First-principles data

[LDA (VWN)] AlScAs₂ (P3m1, #156) (remark: doubtful): hole eff. mass (directional harmonic avg.) = 2.065 mₑ
[DFT (PBEsol)] AlBN2 (P3m1), at 8 GPa: hole eff. mass (directional harmonic avg.) = 0.866 mₑ
[mBJ] ZnMgTl₂H₆ (Fm3̄m, #225): hole eff. mass (directional harmonic avg.) = 0.516 mₑ
[LAK] SiCO₄ (Cc, #9) (remark: doubtful): hole eff. mass (directional harmonic avg.) = 3.711 mₑ
[PBE+D3(BJ)] In3GaSe4 (P3m1), +2% uniaxial strain along [11-20], other dimensions held (remark: doubtful: the gap is so narrow that the bands may be inverted): hole eff. mass (directional harmonic avg.) = 0.085 mₑ
[DFT (PBEsol)] AlBi₂ScO₆ (R3̄, #148): hole eff. mass (directional harmonic avg.) = 1.305 mₑ, Hill shear modulus = 77.99 GPa, VRH-averaged elastic modulus E = 194.2 GPa, C11 = 261.1 GPa, C12 = 96.75 GPa
[DFT (PBEsol)] Zn₂SrBaO₂S₂ (Amm2, #38), biaxial ε_∥ = -0.75%, (001) plane: hole eff. mass (directional harmonic avg.) = 0.636 mₑ, energy difference ΔE with respect to the unstrained lattice = 0.857 meV/atom, mean in-plane stress σ_∥ (positive = tensile) = -1.035 GPa
[DFT (PBEsol)] AgCsO (I4/mmm, #139): hole eff. mass (directional harmonic avg.) = 2.261 mₑ
[PBEsol+D3] Al₃In₂P₂As₃ (R3m, #160): hole eff. mass (directional harmonic avg.) = 0.226 mₑ
[PBEsol+D3(BJ)] CuAu-type GaInP₂, cell parameters taken from InAlP₂: hole eff. mass (directional harmonic avg.) = 0.140 mₑ
[PBE+D3(BJ)] CuGaAsCl (I212121), at 4 GPa (remark: doubtful): hole eff. mass (directional harmonic avg.) = 0.847 mₑ
[DFT (PBEsol)] Hf₂CaPbO₆ (P4/mmm, #123) (remark: doubtful): hole eff. mass (directional harmonic avg.) = 0.518 mₑ
[DFT-LDA] Ti₂SrBaO₆ (Fm3̄m, #225), [110] axis strained uniaxially by +1% (remark: doubtful): hole eff. mass (directional harmonic avg.) = 1.151 mₑ
[DFT (PBEsol)] Al₃InN₄ (P3m1, #156): hole eff. mass (directional harmonic avg.) = 0.704 mₑ
[DFT (PBE)] GeSi₉ (R3m, #160): hole eff. mass (directional harmonic avg.) = 0.207 mₑ
[GFN1-xTB (tight binding)] Ge7Si3 (R3m) (remark: doubtful: the gap is so narrow that the bands may be inverted): hole eff. mass (directional harmonic avg.) = 0.089 mₑ